C on Si's site near the interface of nitrided SiO2 on the polar faces of 4H-SiC, 1.1 Å into the 4H-SiC from interface 2, the C face, (000-1), of 4H-SiC against nitrided SiO2, at a site bonded to 2 C + 2 N; TASK (remark: one site in one model; one charge is only metastable; the same calculation in HSE06 missed its lab check); defect level (-2/-3) above EV of 4H-SiC: 3.58 eV